Calculated properties

We ran DFT-PBEsol on orthorhombic Ag2S2SeSn (space group Cmc21) and found that its heat of formation is -0.22 eV/atom. We ran r²SCAN0 on cubic Bi3LiO12Sr4 (space group Im-3m) and found that its calculated energy gap is 3.10 eV. When the (110) face of tetragonal NiSiTh (space group I41md) (d_slab = 4.3 Å) is calculated with DFT-PBEsol, the specific surface energy is 1.67 J/m². We ran rev-vdW-DF2 on the (100) face of tetragonal Ga2HfTi2 (space group P4/mbm) (d_slab = 3.6 Å) (remark: doubtful: it includes the strain energy of another functional's geometry) and found that its specific surface energy is 2.19 J/m². When the (11-20) surface of Ru3Ni (space group P-6m2) (4.0 Å film) is calculated with DFT-PBEsol, the specific surface energy is 3.34 J/m². When a tantalum dopant on a hafnium site (TaHf) in monoclinic hafnium tritelluride (HfTe3) (space group P21/m) (1 of 8 replaced) is calculated with optB88-vdW, the electronic DOS in a window of about ±0.4 eV centered on the Fermi energy is 0.285 states/eV per atom. We ran r²SCAN+D3(BJ) on a freestanding sheet of orthorhombic Cl2O4Sr (space group Ccce) (2 layers thick) and found that its conduction band minimum below the vacuum level is 1.87 eV. We ran hybrid DFT (HSE06) on a neutral barium vacancy defect (VBa) (site 1 of 3) in monoclinic Ba3Ca (space group C2/m) (supercell size: 32 atoms, chemical potential limit: Ba-rich) (remark: doubtful: it includes the strain energy of another functional's geometry) and found that its ΔEf is 0.69 eV. We ran DD-PBE0 on a silicon dopant on a magnesium site (Si_Mg) in orthorhombic MgO3V (space group Cmcm) (1 of 6 replaced) and found that its calculated energy gap between occupied and unoccupied states is 1.698 eV, its net magnetic moment of the simulation cell (spin only) is 8 μ_B and its highest spin moment of any atom is 1.565 μ_B. We ran DFT (r2SCAN) on the (100) face of monoclinic Co5Cr (space group C2/m) (d_slab = 3.7 Å) and found that its net spin moment is 1.90 μB/atom. When orthorhombic AlFe2Hf (space group Immm) is calculated with MACE-MPA-0 (machine-learned potential), the G_VRH is 98.68 GPa, the Hill-averaged Young's modulus is 246.2 GPa, the elastic constant C11 is 276.8 GPa, the elastic constant C12 is 105.0 GPa, the elastic constant C44 is 108.2 GPa and the νH is 0.247. We ran AM05 on a neutral selenium vacancy defect (VSe) in rhombohedral InSe3Y (space group R3c) (vs. pure elements, 30 atoms/cell) (remark: doubtful: it includes the strain energy of another functional's geometry) and found that its ΔEf is 2.04 eV. We ran DFT (r2SCAN) on monoclinic GeO5SnSr (space group C2/c) and found that its calculated largest gap near EF is 3.235 eV and its calculated energy gap between occupied and unoccupied states is 3.235 eV. When the (100) surface of Pt2GeSn (space group Pmmn) (4.0 Å film) is calculated with PET-OMAD-S (machine-learned potential), the specific surface energy is 0.87 J/m². When orthorhombic AcBr2I (space group Cmcm) is calculated with DFT (LDA), the harmonic mean of the directional hole effective masses is 0.759 m₀. When In7Ag (space group P-6m2) is calculated with vdW-DF-cx (remark: doubtful: it includes the strain energy of another functional's geometry), the enthalpy of mixing ΔH_mix with respect to pure P63/mmc silver and P63/mmc indium is 44.70 meV atom⁻¹. We ran hybrid DFT (HSE06) on the (001) surface of SrPO3F (space group P21/c) (10.3 Å film) and found that its calculated energy gap is 6.59 eV. When orthorhombic AlGa5Hf2 (space group Cmmm) is calculated with BEEF-vdW, the electronic DOS in a window of about ±0.4 eV centered on the Fermi energy is 0.321 states/eV per atom and the excess enthalpy over a mechanical mixture of I4/mmm HfGa3 and I4/mmm HfAl3 is 24.32 meV atom⁻¹. When BaPd2Ga (space group P63/mmc) is calculated with PET-OMat-S (machine-learned potential), the lowest q = 0 optical phonon frequency ν_opt (minus sign if imaginary) is 29.92 cm^-1. We ran r²SCAN+SOC on neutral hydrogen at an interstitial site (H_i) in rhombohedral Ca3La2 (space group R-3m) (supercell size: 35 atoms, chemical potential limit: Ca-rich) (remark: doubtful: it includes the strain energy of another functional's geometry) and found that its ΔEf is -0.83 eV. When a molybdenum dopant on a hafnium site (MoHf) in trigonal dihafnium sulfide (Hf2S) (space group P-3m1) (1 of 18 replaced) is calculated with PET-OMat-S (machine-learned potential), the substitutional energy is 1.85 eV. When a zinc dopant on a gallium site (ZnGa) in tetragonal Al2AsGa2Sb3 (space group P-4m2) (1 of 8 replaced) is calculated with hybrid DFT (HSE06), the calculated largest gap near EF is 0.968 eV and the calculated energy gap between occupied and unoccupied states is 0.000 eV. When the (11-20) face of trigonal barium metatantalate (BaTa2O6) (space group P-31m) (d_slab = 8.0 Å) is calculated with hybrid DFT (HSE06), the VBM depth below vacuum is 8.52 eV. When a (110) slab of Co2ScTi (~8 Å thick, outermost Sc replaced by Y) is calculated with DFT-PBEsol, the workfunction is 3.46 eV.